DFT results

Within r2SCAN+D3(BJ), Sn3V2Se10 (C2/m) is found to have an average interlayer spacing of 6.076 Å.
WMo3Se4Te4 (Cm) was studied in HSE06+D3, where its average interlayer spacing equals 6.773 Å.
Within r2SCAN+D3(BJ), Sn3Ge2S5Se5 (Cm) is found to have an average interlayer spacing of 6.076 Å.
WNbS2Te2 (Cm) was studied in r2SCAN+D3(BJ), where its average interlayer spacing equals 6.779 Å.
MgGeO3 (P2_1/m) was studied in HSE06+D3, where its average interlayer spacing equals 7.388 Å.
Within r2SCAN+D3(BJ), VWS4 (Cm) is found to have an average interlayer spacing of 5.973 Å.
An isolated sheet of LuHCl (R-3m) (3 layers) was studied in r2SCAN+D3(BJ) (remark: doubtful), where its average interlayer spacing equals 8.948 Å.
Within r2SCAN+D3(BJ), In2Sb2Se3Te3 (C2/m) is found to have an average interlayer spacing of 9.931 Å.
SnTaS4 (C2/m) was studied in rVV10, where its average interlayer spacing equals 5.697 Å.
Mo2NbTa2S10 (Cm) was studied in r2SCAN+D3(BJ), where its average interlayer spacing equals 6.057 Å.
MnRhSe4 (P2/m) was studied in r2SCAN+rVV10, where its average interlayer spacing equals 5.316 Å.
Within r2SCAN+D3(BJ), CoMn2O6 (C2/m) (remark: not the ground state) is found to have an average interlayer spacing of 4.479 Å.
Hf3Zr2S9Te (Cm) was studied in HSE06+D3, where its average interlayer spacing equals 6.209 Å.
ZrHfS2Te2 (P2/m) was studied in r2SCAN+D3(BJ), where its average interlayer spacing equals 6.496 Å.
Hf2Sn3Se10 (C2/m) was studied in rVV10, where its average interlayer spacing equals 6.062 Å.
Zr2TiSe3Te3 (Cm) was studied in r2SCAN+D3(BJ), where its average interlayer spacing equals 6.509 Å.